monoclinic Na3LiPtO4 in Cm was studied in r2SCAN+rVV10, where its alloy formation enthalpy from the I4/m parent compounds Li4PtO4 and Na4PtO4 equals 26.38 meV per atom.